formula & symmetry & system & functional & remark & computed band-gap energy [eV] & experiment \\
\hline
Be$_{3}$Cd$_{2}$Te$_{5}$ & I$\bar{4}$m2 & - & r²SCANh & - & 2.69 & - \\
stannite ZnCu$_{2}$SiTe$_{4}$ & I$\bar{4}$2m & biaxially strained by +2.4% in the (001) plane & optB88-vdW & - & 0.00 & unstrained ZnCu2SiTe4 (stannite, I-42m): band gap 1.47 eV (300 K, direct) \\
Ga$_{4}$PAsBiSb & Pm & - & r²SCAN0 & doubtful & 0.37 & - \\
Nb$_{9}$Ta & P4/mmm & biaxially strained by +2% in the (001) plane & LDA & - & 0.00 & - \\
lanthanum arsenate & I4$_{1}$/amd & - & DD-r²SCANH & - & 7.48 & - \\
Ti2NbCo4Ge4 & Immm & +1.5% biaxial strain in the (010) plane, other dimensions held & LDA & - & 0.00 & - \\
Cu2MnSiSSe3 & Cm & - & LC-ωPBE & - & 6.74 & - \\
Rh$_{3}$CoAs$_{4}$S$_{4}$ & R3 & - & evGW@r²SCAN & - & 1.83 & - \\